HSE12s predicts that the (11-20) surface of CaHfN2 (space group R-3m) (11.4 Å film) has an electron affinity χ of 1.9 eV.

r²SCAN gives the (100) surface of MgSbSe2I (space group C2/m) (6.6 Å film) an electron affinity χ of 4.5 eV.

N12-SX predicts that the (11-20) surface of SrLaAsS (space group R3m) (6.5 Å film) has an electron affinity χ of 2.6 eV.

PBEsol predicts that the (110) surface of Cs2NaFeCl6 double perovskite (space group Fm-3m) (7.3 Å film) has an electron affinity χ of 5.2 eV.